| Crystal | Symmetry | Case | Method | Remark | Mean distance from P to 4 O neighbours (for the defect's P with the shorter distance to its nearest O) [Å] | Mean distance from P to 3 O neighbours (for the defect's P with the longer distance to its nearest O) [Å] | Net spin moment [μB] |
|---|---|---|---|---|---|---|---|
| ZrSiO4 | I41/amd | P on Si's site next to P on Si's site, charge 0, Cs symmetry | r2SCAN meta-GGA | the structure may be metastable in r2SCAN | 1.540 | 1.578 | 0 |